First-principles data

Calculations on Pd_Co at the 7-fold CoSi₂(001)/Si(001) interface (0.84 x 10^14 cm^-2) with r2SCAN meta-GGA (remark: an idealized interface; this method failed its lab check) yield a shift of the electron barrier (doped less clean) of -0.03 eV.

With dielectric-dependent PBE0, we obtain for an a-B₀.₆La₀.₄O₀.₉₁N₀.₃₉ gate dielectric on 1L-WSe₂ (remark: a learned potential made the glass; this method failed its lab check) a calculated insulator gap of 5.029 eV.

Calculations on a Cu3Au-type NbIr₃ (111)/orthorhombic Al₄CO₄ (010) junction with r²SCAN+rVV10 (remark: this method failed a lab check: work of separation) yield a work of separation of 2.37 J/m².

With r²SCAN with HSE06 band edges, we obtain for CoIn2 on ZnO(0001) (remark: this method failed its lab check) an electron barrier of -0.15 eV and a hole barrier of 2.65 eV.

With r²SCAN+rVV10 with HSE06 band edges, we obtain for orthorhombic TlF₃ (010) covered by orthorhombic Te₂SO₇ (010) a valence offset (film less substrate) of 1.34 eV and a conduction offset (film less substrate) of 2.92 eV.

With r²SCAN+rVV10, we obtain for an orthorhombic TiSi (001)/tetragonal MgF₂ (110) junction (remark: this method failed a lab check: work of separation) a work of separation of 0.98 J/m².

Calculations on Al₃Sc (111)/MoSi-ended A15-type Mo₃Si (001) with r²SCAN+rVV10 (remark: this method failed its lab check) yield a work of separation of 3.07 J/m², a work of adhesion (at most twice the metal's surface energy) of 3.00 J/m² and a contact angle of 0 degrees.

With r²SCAN with HSE06 band edges, we obtain for Cd₂SeTe (001) covered by Ni (remark: this method failed a lab check: a barrier's change between two contacts on one III–V crystal; this method failed a lab check: a barrier's change between two nitrides or other such compounds on Si or Ge) an electron barrier of 0.22 eV and a hole barrier of 0.87 eV.

With r2SCAN meta-GGA, we obtain for crystalline Ti3Ir on amorphous HfO2 with 7 O/nm² between them (remark: a learned potential made the glass) a work function of the parted electrode of 4.135 eV and a unrelaxed work of separation of 4.410 J/m².

Calculations on monoclinic InGa₃N₄ (010) [wurtzite (11-20)] covered by pyroxene-type BiGaO₃ (001) with r²SCAN+rVV10 with HSE06 band edges yield a valence offset (film less substrate) of -0.47 eV and a conduction offset (film less substrate) of 0.28 eV.

Calculations on a hexagonal Mg (101̄1)/rhombohedral InBO₃ (101̄4) junction with r²SCAN+rVV10 (remark: this method failed a lab check: work of separation) yield a work of separation of 1.88 J/m².

With r²SCAN with HSE06 band edges, we obtain for ReSi3 on amorphous ZrO2 (remark: a learned potential made the glass; doubtful) a hole barrier of 4.078 eV.

Calculations on P63/mmc Ti2AlC(0001) on Fm-3m Rb2Se(111) with r²SCAN+rVV10 (remark: this method failed a lab check: work of separation) yield a work of separation of 1.13 J/m².

Calculations on a NaNb₀.₇₅Sb₀.₂₅O₃/K₀.₅Ag₀.₅NbO₃ heterostructure, (001) orientation, at the in-plane lattice constant of K₀.₅Ag₀.₅NbO₃ with a dielectric-dependent hybrid with spin–orbit coupling yield a hole barrier from the first layer into the second of -0.428 eV, a calculated first layer's gap of 3.437 eV and a calculated second layer's gap of 2.731 eV.

Calculations on Si (111) covered by Ca₂N with r²SCAN with HSE06 band edges (remark: this method failed its lab check) yield an electron barrier of 0.75 eV and a hole barrier of 0.37 eV.

With r²SCAN+rVV10 with HSE06 band edges, we obtain for a vertical HfS₂/TeO₂ heterostructure of monolayers (remark: this method failed a lab check: barrier for holes) a hole barrier from the lower sheet into the upper of 0.277 eV.